Simulation summary

- amorphous Al2O3 with 7.2 OH per nm², N atom (bonded to 2 C and Si, and to Al of the surface) of intact adsorbed SiH3(NEt2), coverage 0.90 per nm²: PBEsol ΔSCF on r2SCAN+rVV10 geometries (remark: its lab check passed, but had no case like this; one small patch, and a learned potential made the glass; the surface is metastable, as it has a lower form) binding energy Eb of the nitrogen 1s level with respect to the vacuum level of the surface without adsorbates (calibrated to one measured line) 404.89 eV
- α-quartz silicon(IV) oxide (space group P3221), interstitial potassium (K_{i}), μ_tot(q = 0) = 1 μB, μ_tot(q = -1) = 0 μB, q = -1 in a metastable atomic configuration: DD-r2SCAN (remark: one charge is never the lowest (negative U)) configuration coordinate displacement ΔQ for the 0/-1 transition 3.95 amu^½ Å, maximum displacement of any atom between the q = 0 and q = -1 geometries 0.28 Å
- C (space group Fd-3m), F on C's site, charge +2, 1 unpaired electron: PBEsol (remark: from a small supercell, whose images affect the defect strongly; rough, as a distortion around the defect is nearly unstable; rough, as it relaxed to another structure than r2SCAN's; that move may be an artifact of one k-point) harmonic fluorine–carbon stretch constant for the 3 closest carbon atoms -4.2 eV/Å², k_stretch(F–C) for the 4th nearest C -2.6 eV/Å²
- InGaZnO4 in a low-density amorphous state at 4.75 g/cm³, Zn atom (bonded to 5 O; 2.75 Å from the defect) at interstitial H (charge +1; as a hydroxyl; nearest metals In at 2.6 Å, In at 2.6 Å, Zn at 2.8 Å, In at 2.8 Å and Zn at 3.0 Å): r2SCAN (remark: not checked against measurements; a learned potential made the glass; without the cell's charged background, about 0.2 eV higher per unit of positive charge; with the core hole its sign may differ) initial-state ΔBE(Zn 1s) vs. the Zn mean in the defect-free film -0.15 eV, Zn 1s binding energy shift in the initial-state approximation, relative to the same atom without the defect 0.21 eV
- Al7BN8 (space group Cm), yttrium substitutional on aluminum (Y_{Al}), ordered compound, not a random alloy, Wyckoff site 4b, 4 × N at d_avg = 1.90 Å: r2SCAN with HSE06 band edges (remark: the carriers may be the host's own; a charge may not be stable; less sure for a partly filled d or f shell; the host's gap may be too narrow) E(−/0) - E_VBM 4.57 eV, E_CBM - E(−/0) 0.51 eV, E(2−/−) - E_VBM 4.64 eV, E_CBM - E(2−/−) 0.45 eV
- H_fcc/Ru(0001) at θ_H = 1, surface Ru atom (bonded to 2 H and 9 Ru, and to O of the adsorbate; level with the adsorbate-free surface's top heavy atom; one of 3 alike) beside reacted atomic O (turned into OH (with H from the slab, on Ru)), 0.99 nm⁻² coverage: PBEsol ΔSCF on r2SCAN+rVV10 geometries (remark: other products may be lower) BE(Ru 3d5/2) relative to the Fermi edge with single-line experimental calibration 279.97 eV, ΔBE(Ru 3d5/2) vs. the substrate peak -0.02 eV
- cubic scandium sesquioxide, fluorine substitutional on oxygen (F_{O}), ground-state structure at each charge state q: r2SCAN (remark: not checked against measurements) P_min (q = +1, EF at VBM), lowest principal value of the elastic dipole tensor Pij (P > 0 for expansion) 0.5 eV, intermediate principal value of the elastic dipole tensor (positive = expansive) for charge state +1, Fermi level at the VBM 1.7 eV, most positive principal value of the elastic dipole tensor for charge state +1, Fermi level pinned at the VBM (positive for an expansive defect) 1.9 eV
- hydrogen-free a-SiOC containing 9 at.% carbon (Si42C10O64 cell), reaction Si-C + H2O → Si-OH + H-C of one molecule with one Si-C bond, at one 1.98 Å bond picked for a low product, with the attacked Si bonded to 3 O and 1 C, and the leaving C to 4 Si at angles of 108°, 108° and 120° to the bond: r2SCAN+rVV10 (remark: the glass is a bond-switching model; the highest of 3 saddles; a higher saddle may lie on the way) calculated zone-center band gap of the transition-state supercell 4.05 eV
- interstitial oxygen at the asymmetric Σ27 grain boundary (1 -4 1)/(-11 -4 5) in body-centred cubic molybdenum (35.4° misorientation), MLIP stability rank 74/87 (rank 1 most stable), solute coverage 0.79 atoms/nm²: PBEsol + Landauer transport (remark: the same calculation in r2SCAN missed its lab check on pure metals' clean boundaries) ΔγGB (specific resistance change from the clean GB) 0.051 fΩ m², Sharvin-corrected specific resistance 0.960 fΩ m², R̄ (incident from (1 -4 1) grain) 55.1 %, R̄ (incident from (-11 -4 5) grain) 54.4 %, Landauer G/A 0.5702 ×10¹⁵ S/m²
- zinc-blende AlP (space group F-43m), Be on Al's site, charge -1, no free-carrier scattering, 1e20 defects/cm³: r2SCAN + T-matrix and Boltzmann transport (remark: this method missed its lab check on dopants that give free carriers; the defect's scattering is probably a little low) phonon thermal conductivity degradation (T = 300 K) 22 %, increase in inverse thermal conductivity at 300 K 2.7 m K/kW
- non-crystalline In–Ga–Zn oxide with [In]:[Ga]:[Zn] = 1:3:6, O atom (bonded to 1 In, 1 Ga and 2 Zn; 1.85 Å from the defect) at interstitial H (charge -1; as a hydroxyl; nearest metals Zn at 2.4 Å, Zn at 2.4 Å, Zn at 2.6 Å, Zn at 2.7 Å and In at 2.7 Å): r2SCAN (remark: not checked against measurements; a learned potential made the glass; it may ionize in a larger cell; metals trap two of the electrons, and in HSE06 such forms are almost never as stable as charge +1; without the cell's charged background, about 0.2 eV higher per unit of positive charge; with the core hole its sign may differ) initial-state ΔBE(O 1s) vs. the O mean in the defect-free film 0.00 eV, O 1s binding energy shift in the initial-state approximation, relative to the same atom without the defect -0.01 eV
- gas-phase dissociative electron attachment e⁻ + Cu(hfac)(vtms) → Cu(vtms) + hfac⁻, hfac: hexafluoroacetylacetonato, vtms: vinyltrimethylsilane: r2SCAN-D4//ωB97X-D3(BJ) (remark: not checked against measurements) thermochemical onset at 0 K 1.36 eV
- In0.5Ga0.5P coherently grown on (001)-oriented GaAs, mean line of the regular Ga atoms inside the GaAs in a stack: HSE06 ΔSCF (remark: one small model of the interface; the alloy is an ordered stand-in) Ga 2p BE shift with respect to GaCl3 vapour (energy zero: GaAs valence band maximum for the solid, vacuum level for the vapour) -9.68 eV
- w-Al0.75Sc0.25N:Ga with Ga at 16.7% of cation sites, no applied stress, one SQS realization with cell contents Al28Sc12Ga8N48: r2SCAN+rVV10 stiffened longitudinal acoustic velocity along c 8.83 km s⁻¹
- a-SiOₓ (x = 1.5, Si44O66 model), reaction Si-Si + NH3 → Si-NH2 + H-Si of one molecule with one Si-Si bond, lowest among the bonds of this kind examined: PBE0-D3(BJ) on r2SCAN+rVV10 geometries (remark: the same calculation in r2SCAN+rVV10 missed its lab check on reaction energies; the glass is a bond-switching model) reaction energy ΔE referenced to the isolated molecule and the bare glass, negative if favorable -1.57 eV
- interstitial F in amorphous In-Ga-Zn oxide (In:Ga:Zn = 2:1:1), at a site where it rests at charge -1 as a fluoride ion, with F bonded to In at 2.17 Å, Zn at 2.46 Å, In at 2.48 Å, In at 2.56 Å, Fermi level at the conduction band minimum, against ½F2: HSE06 (remark: a learned potential made the glass; not checked against measurements; one site in one model) formation energy in charge state -1 -3.06 eV
- the aqueous cleavage of the Si-Ge bond of Si(OSiH3)(GeH3)2-GeH3 (a cluster model of SiGe under its native oxide) by F⁻, 3 further explicit waters, etchant at 1 mol/L, associative path: r2SCAN-D4/SMD//B3LYP-D4 (remark: this method missed its lab check; the change with temperature is unreliable; ωB97M-V's barriers for Ge and SiGe are far above those from measured etch rates) per-bond log10 TST rate (rate in s⁻¹) for 1 M etchant at T = 80 °C 1.6
- Bi3Ba2 (space group Immm), relaxed using the r2SCAN functional, a the shortest axis and c the longest: PBEsol + Boltzmann transport with a constant mean free path (remark: the same calculation in r2SCAN missed its lab check; without dispersion, so weakly bound layers or chains may lie too far apart; so anisotropic that a polycrystal's value can lie far from the mean) 1/(e·abs(mean RH)) at 295 K 0.516 ×10²² cm⁻³, ratio of Hall mobility to mean free path (in nm) at 295 K 4.57 cm²/Vs
- rhombohedral indium(II) selenide, tin substitutional on selenium (Sn_{Se}), lattice site of multiplicity 3 and Wyckoff letter a, bonded to 3 In, bond lengths averaging 2.65 Å: DD-RSH-CAM (remark: a charge may not be stable) E(2−/−) - E_VBM 1.25 eV, E_CBM - E(2−/−) 0.19 eV
- P42/nmc-phase HfO2 whose cation sites are 12.5% La and whose O sites are 3.12% vacant, the vacancies compensating the dopant, no applied stress, one SQS realization with cell contents Hf28La4O62: LDA (remark: not checked against measurements; the tetragonal cell is distorted, and is tetragonal only on average; nearer to cubic than to tetragonal) pseudocubic short-axis length 5.081 Å, intermediate edge length of the pseudocubic cell 5.084 Å, pseudocubic long-axis length 5.133 Å
- EtCOOH adsorbed on W(110), with half a layer of O in threefold hollows (2×1), molecularly adsorbed at 0.88 per nm²: vdW-DF2 shortest interfacial O-W bond, adsorbate O to substrate W 2.30 Å
- wurtzite AlN with Sc on 8.33% of the cation sites, (0001) film at -3% biaxial strain, one quasi-random Al44Sc4N48 cell, uniform polarization reversal through the layered hexagonal structure: LDA half of the polarisation reversal 2P_s along the c-axis 146.6 μC/cm2
- rutile TiO2 supercell (8 formula units) with 1 Y substituting for Ti and 1 Cl for O, most stable of the configurations tested, unstressed, monoclinic Cm, axes as in ideal rutile with a ≤ b: r2SCAN+rVV10 (remark: not checked against measurements; its symmetry isn't settled; undoped rutile TiO2 comes out much too soft; includes local shifts around the defects) polar displacement parallel to a averaged over titanium sites 0.093 Å, avg. Ti polar shift ∥ b 0.093 Å, polar displacement parallel to c averaged over titanium sites 0.000 Å
- clean Si0.25Ge0.75(001)-2×1, band of the symmetric Si-H stretch of SiH3 bonded to Si (one mode per cell) at the reacting site after the step SiH4(g) → SiH3* + H* (at the two atoms of one dimer (bare Si and bare Si)), slab model with a cell area of 2.5 nm²: r2SCAN+rVV10 (remark: the product may have lower forms) average length of the bonds undergoing the stretching vibration 1.488 Å, Cartesian force constant of the bonded pair projected onto the bond axis 16.4 eV/Å²
- decomposition of adsorbed Ti(NH)I to adsorbed TiI and adsorbed NH on N/Ti-terminated TiN(100): rev-vdW-DF2 (remark: this method puts whole depositions too far uphill) ΔE_rxn (species adsorbed separately) 2.45 eV
- TaCl5 adsorbed at the fluorinated (10-10) face of wurtzite ZnO, 11.9 F per square nanometre, coverage 0.75 per nm², reacted: split into TaCl4 (on F, O and Zn) and Cl (on Zn), 1 Ta-Cl bond opened: HSE06-D3//r2SCAN+rVV10 (remark: not checked against measurements; the surface is metastable, as it has a lower form; other products may be lower) reactive adsorption energy from the gas (negative if exothermic) -2.50 eV
- amorphous Si3N4 with 4.3 NH2 and 4.3 NH per nm², reaction N-H* + Mo(NMe2)4 → N-Mo(NMe2)3* + HNMe2 (Mo(NMe2)4 = tetrakis(dimethylamido)molybdenum), 1.16 nm² cell, gas at 10 Pa: transition-state theory on optB88-vdW//r2SCAN+rVV10 (remark: r2SCAN+rVV10 missed its lab check on sticking probabilities; a structure isn't fully relaxed; its edge-sharing tetrahedra may be unusually reactive; one patch of a glass that a learned potential made; the slab has a lower form) lg(k_rev/s⁻¹), T = 250 °C 12.2
- cubic MgO (100) slab model (rock salt, Fm-3m, 8 cation layers, no substrate), cell: 2×2, cell area: 35 Å², HF uptake: 4 per face per cell: one-shot HSE06 on r2SCAN+rVV10 orbitals and geometries (remark: not checked against measurements; it may have no barrier to the lower form; only metastable) surface formation energy (mean of both faces, relative to the crystal and free HF at 0 K) -1.30 J m⁻², energy relative to the bulk rock salt (Fm-3m) phase and free HF at 0 K -178.3 meV per cation, integral adsorption energy per HF, starting from the uncovered film (negative for exothermic uptake) -1.249 eV
- dissociation of GaH(OH)2 into Ga(OH)2 and H in the gas phase: B2GP-PLYP-D3(BJ)//ωB97X-D3(BJ) (remark: not checked against measurements) ΔE_diss(0 K) 3.32 eV
- ScGe2 (space group Cmcm): PBEsol (remark: not checked against measurements) aa component of the squared intraband plasma frequency, (ħω_p,aa)² 29.0 eV², (ħω_p,b)² 21.5 eV², (ħω_p,c)² 42.0 eV²
- vacancy-compensated Ba-doped ZrO2 (monoclinic, P21/c) with 3.12% Ba on cation sites and 1.56% vacancies on O sites, lattice-matched to the polar phase's (111) plane under +3% biaxial strain, own minimum-energy orientation, cation disorder from a single Zr31BaO63 SQS: PBEsol (remark: not checked against measurements) pseudocubic short-axis length 4.997 Å, intermediate edge length of the pseudocubic cell 5.172 Å, pseudocubic long-axis length 5.364 Å
- amorphous TiO2 film surface with an areal OH density of 4.1/nm², reaction O-H* + Ru(EtCp)2 → O-Ru(EtCp)* + EtCpH (Ru(EtCp)2 = bis(ethylcyclopentadienyl)ruthenium) at a full inhibitor layer of acetic acid (bound by AcOH + OH* → C2H3O2* + H2O; 4.1 per nm²), less one molecule per cell,, 1.46 nm² periodic slab model: optB88-vdW//r2SCAN+rVV10 (remark: not checked against measurements; one patch of a glass that a learned potential made; the separated products may be too high) reaction energy to the fully separated products, referenced to the separated reactants 1.43 eV